According to GGA-PBEsol, a (10-10)-oriented rhombohedral Al3Pd4Zr surface [R-3m] (film thickness 3.8 Å) has a mean nearest-neighbour (NN) spacing of 2.508 Å, a geometric slab thickness excluding atomic radii of 3.227 Å and a minimum nearest-neighbour distance of 2.410 Å. According to N12, neutral In_i in monoclinic In2Co3O8 [C2/m] (26-atom host supercell) (remark: doubtful: a label or description may not fit the structure that was computed) has a density of states N(E) averaged over approximately EF ± 0.4 eV of 0.410 states/eV per atom, a spin polarisation near the Fermi level of -14.49 %, a net spin magnetisation per cell of 0.994 Bohr magnetons and a highest spin moment of any atom of 0.801 Bohr magnetons. At the r2SCAN+SOC level, Ga substituting for Si (site 1 of 4) in Ge5Si4C [Imm2] (1 in 20) (remark: doubtful: it includes the strain energy of another functional's geometry) shows a ΔE_sub of -0.02 eV. At the GGA-PBEsol level, a (11-20)-oriented trigonal PbMnTeO6 surface [P312] (film thickness 10.2 Å) (remark: not the ground state) shows a VBM depth below vacuum of 5.94 eV. At the sX-LDA level, neutral B_P in tetragonal B2NP [P-4m2] (64-atom host supercell) (remark: doubtful: the k-points may have missed a band edge, or a crossing of bands) shows a calculated max. energy gap near EF of 0.462 eV and a calculated HOMO-LUMO gap of 0.462 eV. At the GGA-PBEsol level, Hg substituting for Cd in Cd2MnSbO6 [C2/m] (1 in 8) (remark: not the ground state) shows a ΔE_sub of 1.75 eV. According to vdW-DF2, Zn_Mn in monoclinic MnCaF5 [C2/c] (1 in every 4 substituted) (remark: not the ground state) has a calculated max. energy gap near EF of 0.655 eV and a calculated HOMO-LUMO gap of 0.151 eV. At the LDA level, orthorhombic Bi3Mg3Ga2 [Fmmm] (remark: doubtful) shows a density of states N(E) averaged over approximately EF ± 0.4 eV of 0.384 states/eV per atom. At the r²SCAN level, a (001)-oriented orthorhombic La2Sr2O5 surface [Cmce] (film thickness 13.6 Å) shows a calculated smallest direct gap of 3.086 eV. At the HSE06 level, monoclinic ordered Ga0.2Al0.8As0.4Sb0.6 [Cm] shows a lattice constant a of 21.97 Å, a cell length b of 4.223 Å, a lattice parameter c of 5.949 Å, a density of 4.330 g/cm^3, a mean nearest-neighbour (NN) spacing of 2.540 Å and a ∠(a, c) of the conventional cell of 105.7 degrees. According to HSE06, neutral Ca_i in tetragonal FeCaB [P4/nmm] (supercell size: 24 atoms, reference: pure elements) (remark: doubtful: it includes the strain energy of another functional's geometry) has a formation energy E_f of 3.47 eV. According to GGA-PBEsol, neutral Li_Na in monoclinic ordered Na0.5Li0.5HS [C2] (supercell size: 24 atoms, reference: pure elements) has a formation energy E_f of -0.10 eV.